{"compound": "amorphous Al2O3 with 7.2×10¹⁴ OH/cm²", "system": "reaction O-H* + InMe3 → O-InMe2* + CH4 (InMe3 = trimethylindium), 1.11 nm² of surface per supercell", "method": "optB88-vdW//r2SCAN+rVV10", "remark": "r2SCAN+rVV10 missed its lab check on barriers; one patch of a glass that a learned potential made; the slab has a lower form", "ETS relative to the separated reactants [eV]": -0.88}
{"compound": "amorphous phase of LaAlO3", "system": "reaction La-O + H2O → La-OH + H-O of one molecule with one La-O bond, 2 typical bonds, averaged", "method": "r2SCAN on r2SCAN+rVV10 geometries", "remark": "barely checked against measurements; a learned potential made the glass; probably about 0.2 eV too low, to judge by coupled cluster on molecules; the search is unsure in glasses with a metal; many such bonds gave no path; the molecule may have easier ways to react; at some sites the attacked bond doesn't fully break; at some sites a higher saddle may lie on the way", "E(TS) − E(free molecule) − E(empty glass) [eV]": 0.39}
{"compound": "hydroxylated monoclinic ZrO2(-111) with 4.5 bridging OH nm⁻²", "system": "reaction [C5H13O2Si]* + Ru(EtCp)2 → EtCp* + [C5H13O2Si]Ru(EtCp)* (Ru(EtCp)2 = bis(ethylcyclopentadienyl)ruthenium) at a full inhibitor layer of trimethoxy(propyl)silane (bound by Si(nPr)(OMe)3 + H* → SiC5H13O2* + CH4O; 2.3 per nm²), 1.33 nm² of surface per supercell", "method": "optB88-vdW//r2SCAN+rVV10", "remark": "not checked against measurements; from a constrained structure, not a true saddle", "ETS relative to the separated reactants [eV]": 4.39, "Ea from the adsorbed state [eV]": 5.21}
{"compound": "clean Ru(0001) surface", "system": "reaction RuO4 → RuO3* + O* at a full inhibitor layer of bis(dimethylamino)dimethylsilane (bound by SiMe2(NMe2)2 → SiC6H17N2* + ½ H2; 1.9 per nm²), 1.57 nm² of surface per supercell", "method": "optB88-vdW//r2SCAN+rVV10", "remark": "not checked against measurements; from a constrained structure, not a true saddle; the inhibitors move aside, over an unknown barrier", "ETS relative to the separated reactants [eV]": -3.72, "ΔETS, inhibited minus uninhibited surface, each at its best site [eV]": 0.85}
{"compound": "clean TiN(100)", "system": "reaction [C4H9O3P]H* + RuO4 → [C4H9O3P]ORuO2(OH)* at a full inhibitor layer of butylphosphonic acid (bound by BuPO3H2 → PC4H10O3* + ½ H2; 5.6 per nm²), 1.78 nm² of surface per supercell", "method": "r2SCAN+rVV10", "remark": "not checked against measurements; an unconfirmed saddle; its electronic state is in doubt", "ETS relative to the separated reactants [eV]": 0.61}
{"compound": "amorphous Ta2O5 with 4.7×10¹⁴ OH/cm²", "system": "reaction [C2H3O2]* + HfCl4 → Cl* + [C2H3O2]HfCl3* at a full inhibitor layer of acetic acid (bound by AcOH + OH* → C2H3O2* + H2O; 3.9 per nm²), less one molecule per cell,, 1.27 nm² of surface per supercell", "method": "HSE06-D3(BJ)//r2SCAN+rVV10", "remark": "not checked against measurements; from a constrained structure, not a true saddle; one patch of a glass that a learned potential made; the slab has a lower form", "ETS relative to the separated reactants [eV]": -1.91, "Ea from the adsorbed state [eV]": 0.24}
{"compound": "SiCO glass without hydrogen (carbon content 9 at.%, represented by Si42C10O64)", "system": "reaction Si-O + H2 → Si-H + H-O of one molecule with one Si-O bond, representative scissile bond of 1.61 Å, attacked Si center 4-fold coordinated by O, departing O 2-fold by Si with a bond angle of 121°", "method": "r2SCAN on r2SCAN+rVV10 geometries", "remark": "barely checked against measurements; the glass is a bond-switching model; probably about 0.2 eV too low, to judge by coupled cluster on molecules; the attacked bond doesn't fully break", "E(TS) − E(free molecule) − E(empty glass) [eV]": 2.31, "activation energy relative to the molecule's lowest-energy state next to the bond [eV]": 2.35}
{"compound": "amorphous HfO2 with 6.7 OH per nm²", "system": "reaction O-H* + HfCp(NMe2)3 → O-Hf(C5H5)(NMe2)2* + HNMe2 (HfCp(NMe2)3 = (cyclopentadienyl)tris(dimethylamido)hafnium) at a full inhibitor layer of trimethoxy(propyl)silane (bound by Si(nPr)(OMe)3 + H* → SiC5H13O2* + CH4O; 2.5 per nm²), 1.19 nm² cell", "method": "r2SCAN+rVV10", "remark": "not checked against measurements; from a constrained structure, not a true saddle; one patch of a glass that a learned potential made", "ETS relative to the separated reactants [eV]": 3.37, "Ea from the adsorbed state [eV]": 4.09, "ΔETS, inhibited minus uninhibited surface, each at its best site [eV]": 5.10}
{"compound": "amorphous SiO2 with 4.1×10¹⁴ OH/cm²", "system": "reaction phenol → OPh* + H* (by O-H scission, opening one of the surface's Si-O bonds), 1.45 nm² of surface per supercell", "method": "r2SCAN+rVV10", "remark": "this method missed its lab check on barriers; a lower path may exist; one patch of a glass that a learned potential made; the slab has a lower form", "ETS relative to the separated reactants [eV]": 0.47}
{"compound": "clean Cu(111) surface", "system": "reaction Ru(tmm)(CO)3 → Ru(tmm)(CO)2* + CO* (Ru(tmm)(CO)3 = tricarbonyl(trimethylenemethane)ruthenium) at a full inhibitor layer of ethanol (bound by EtOH → C2H5O* + ½ H2; 4.7 per nm²), less one molecule per cell,, 1.48 nm² of surface per supercell", "method": "rev-vdW-DF2//r2SCAN+rVV10", "remark": "not checked against measurements; the inhibitors move aside, over an unknown barrier; the top may be a constrained point on the way into the layer", "ETS relative to the separated reactants [eV]": 0.88, "ΔETS, inhibited minus uninhibited surface, each at its best site [eV]": 0.94}
{"compound": "β-Si3N4(0001) with surface group densities of 6.0 nm⁻² (OH) and 6.0 nm⁻² (NH)", "system": "reaction O-[C4H12NSi]* + Ru(EtCp)2 → O-Ru(EtCp)* + [C4H12NSi]EtCp (Ru(EtCp)2 = bis(ethylcyclopentadienyl)ruthenium) at a full inhibitor layer of bis(dimethylamino)dimethylsilane (bound by SiMe2(NMe2)2 + H* → SiC4H12N* + C2H7N; 2.0 per nm²), 1.50 nm² of surface per supercell", "method": "optB88-vdW//r2SCAN+rVV10", "remark": "not checked against measurements; from a constrained structure, not a true saddle; the slab has a lower form", "ETS relative to the separated reactants [eV]": 7.38, "Ea from the adsorbed state [eV]": 8.18}
{"compound": "clean Co(0001) surface", "system": "reaction Ru(tmm)(CO)3 → C7H5O3Ru* + H* (by C-H scission; Ru(tmm)(CO)3 = tricarbonyl(trimethylenemethane)ruthenium) at a full inhibitor layer of ethanol (bound by EtOH → C2H5O* + ½ H2; 5.4 per nm²), 1.47 nm² of surface per supercell", "method": "optB88-vdW//r2SCAN+rVV10", "remark": "not checked against measurements; an unconfirmed saddle; the inhibitors move aside, over an unknown barrier", "ETS relative to the separated reactants [eV]": 1.29, "Ea from the adsorbed state [eV]": 1.77, "ΔETS, inhibited minus uninhibited surface, each at its best site [eV]": 3.25}
{"compound": "SiBCN (amorphous, 8 at% H, model formula Si28B24N54C8H10)", "system": "reaction Si-N + NH3 → Si-NH2 + H-N of one molecule with one Si-N bond, lowest obtained in a survey of bonds of the same type", "method": "PBE0-D3(BJ) on r2SCAN+rVV10 geometries", "remark": "barely checked against measurements; the glass is a bond-switching model; this glass's gap and easiest reactions may be those of defects; probably about 0.2 eV too low, to judge by coupled cluster on molecules", "E(TS) − E(free molecule) − E(empty glass) [eV]": -0.74}
{"compound": "clean W(110) surface", "system": "reaction Hf(OiPr)4 → Hf(OiPr)3* + OiPr* (Hf(OiPr)4 = tetraisopropoxohafnium) at a full inhibitor layer of acetic acid (bound by AcOH → C2H3O2* + ½ H2; 7.4 per nm²), 1.48 nm² of surface per supercell", "method": "r2SCAN+rVV10", "remark": "not checked against measurements; from a constrained structure, not a true saddle", "ETS relative to the separated reactants [eV]": 8.08, "Ea from the adsorbed state [eV]": 8.98, "ΔETS, inhibited minus uninhibited surface, each at its best site [eV]": 11.56}
{"compound": "amorphous TiO2 with 4.1×10¹⁴ OH/cm²", "system": "reaction O-H* + Ru(PhEt)(Et-chd) → O-Ru(PhEt)(Et-chd·H)* (Ru(PhEt)(Et-chd) = (1-ethyl-1,4-cyclohexadiene)(ethylbenzene)ruthenium), 1.46 nm² of surface per supercell", "method": "HSE06-D3(BJ)//r2SCAN+rVV10", "remark": "r2SCAN+rVV10 missed its lab check on barriers; a higher saddle may lie on the way; a lower path may exist; one patch of a glass that a learned potential made; the saddle covers only part of the step", "ETS relative to the separated reactants [eV]": -0.85}
{"compound": "H-passivated Si(100)-2×1 with each dimer atom bonded to one H", "system": "reaction [C4H10O3P]* + Ru(tmm)(CO)3 → [C4H10O3P]Ru(tmm)(CO)2* + CO (Ru(tmm)(CO)3 = tricarbonyl(trimethylenemethane)ruthenium) at a full inhibitor layer of butylphosphonic acid (bound by BuPO3H2 + H* → PC4H10O3* + H2; 5.1 per nm²), less one molecule per cell,, 1.18 nm² of surface per supercell", "method": "r2SCAN+rVV10", "remark": "not checked against measurements; from a constrained structure, not a true saddle", "ETS relative to the separated reactants [eV]": 1.79, "Ea from the adsorbed state [eV]": 2.41}
{"compound": "hydrogenated amorphous silicon carbonitride (a-SiCN:H, 39 at.% H, Si36N22C28H54 cell)", "system": "reaction Si-CH3 + NH3 → Si-NH2 + CH4 of one molecule with one Si-CH3 bond, for one 1.87 Å Si–C bond selected for low transition-state energy, attacked Si coordinated by 2 N and 2 C, leaving C by 3 H and 1 Si, at 109°, 110° and 114° to the breaking bond", "method": "r2SCAN+rVV10", "remark": "barely checked against measurements; the glass is a bond-switching model; probably about 0.2 eV too low, to judge by coupled cluster on molecules", "E(TS) − E(free molecule) − E(empty glass) [eV]": 1.52, "activation energy relative to the molecule's lowest-energy state next to the bond [eV]": 1.81}
{"compound": "phosphosilicate glass with one P to eight Si (modelled as Si32P4O74)", "system": "reaction Si-O + HF → Si-F + H-O of one molecule with one Si-O bond, at one 1.62 Å bond picked as typical, with the attacked Si bonded to 4 O, and the leaving O to 2 Si at an angle of 148° to the bond", "method": "rev-vdW-DF2 on r2SCAN+rVV10 geometries", "remark": "barely checked against measurements; the glass is a bond-switching model; probably about 0.2 eV too low, to judge by coupled cluster on molecules", "E(TS) − E(free molecule) − E(empty glass) [eV]": 1.07, "activation energy relative to the molecule's lowest-energy state next to the bond [eV]": 1.29}
{"compound": "hydrogenated amorphous silicon nitride (SiN:H) with 20% H (modelled as Si44N62H26)", "system": "reaction Si-N + HF → Si-F + H-N of one molecule with one Si-N bond, at one 1.8 Å bond picked as typical, with the attacked Si bonded to 4 N, and the leaving N to 3 Si at angles of 113° and 140° to the bond", "method": "rev-vdW-DF2 on r2SCAN+rVV10 geometries", "remark": "barely checked against measurements; the glass is a bond-switching model; probably about 0.2 eV too low, to judge by coupled cluster on molecules; the attacked bond doesn't fully break; a higher saddle may lie on the way", "E(TS) − E(free molecule) − E(empty glass) [eV]": 1.02, "activation energy relative to the molecule's lowest-energy state next to the bond [eV]": 1.15}
{"compound": "a-C:H with 36 at.% H (modeled as C96H54)", "system": "reaction C=C + H2O → C(OH)-CH of one molecule with one C=C bond, at one 1.33 Å bond picked as typical, with the attacked C bonded to 3 C, and the double bond's other C to 3 C at angles of 108° and 125° to the bond", "method": "r2SCAN+rVV10", "remark": "barely checked against measurements; the glass is a bond-switching model; probably about 0.2 eV too low, to judge by coupled cluster on molecules; the highest of 2 saddles", "E(TS) − E(free molecule) − E(empty glass) [eV]": 2.54, "activation energy relative to the molecule's lowest-energy state next to the bond [eV]": 2.73}
{"compound": "bare WC(0001), ending in W", "system": "reaction SiMe3(NMe2) → SiMe3* + NMe2* (SiMe3(NMe2) = (dimethylamino)trimethylsilane), 0.88 nm² of surface per supercell", "method": "RPBE//r2SCAN+rVV10", "remark": "r2SCAN+rVV10 missed its lab check on barriers; a higher saddle may lie on the way; an unconfirmed saddle", "ETS relative to the separated reactants [eV]": 1.52}
{"compound": "bare Mo(110)", "system": "reaction MoO2Cl2 → MoO2Cl2* (between the inhibitors) at a full inhibitor layer of ethanethiol (bound by EtSH → C2H5S* + ½ H2; 5.9 per nm²), 1.54 nm² cell", "method": "optB88-vdW//r2SCAN+rVV10", "remark": "not checked against measurements; the inhibitors move aside, over an unknown barrier; the top may be a constrained point on the way into the layer", "ETS relative to the separated reactants [eV]": -0.24}
{"compound": "Cu2O(100) with 5.6 bridging OH/nm² (model of native copper oxide)", "system": "reaction [C2H5O]* + Ru(tmm)(CO)3 → [C2H5O]Ru(tmm)(CO)2* + CO (Ru(tmm)(CO)3 = tricarbonyl(trimethylenemethane)ruthenium) at a full inhibitor layer of ethanol (bound by EtOH + OH* → C2H5O* + H2O; 5.6 per nm²), 1.43 nm² of surface per supercell", "method": "optB88-vdW//r2SCAN+rVV10", "remark": "not checked against measurements; from a constrained structure, not a true saddle", "ETS relative to the separated reactants [eV]": 3.58, "Ea from the adsorbed state [eV]": 4.10}